{"compound": "AgBiNiTe3", "space_group": "Pnma", "method": "r2SCAN+rVV10", "plasma frequency [eV]": 1.66, "rms Fermi velocity [×10⁵ m/s]": 3.58, "resistivity times mean free path [×10⁻¹⁶ Ω m²]": 73.2, "lowest plasma frequency [eV]": 1.24, "highest plasma frequency [eV]": 2.04, "resistivity times mean free path along best axis [×10⁻¹⁶ Ω m²]": 50.5}
{"compound": "CeTl3Sb2S6", "space_group": "#12", "method": "r2SCAN+rVV10", "plasma frequency [eV]": 0.27, "rms Fermi velocity [×10⁵ m/s]": 1.84, "lowest plasma frequency [eV]": 0.21, "highest plasma frequency [eV]": 0.35, "spin polarisation of current [%]": -43}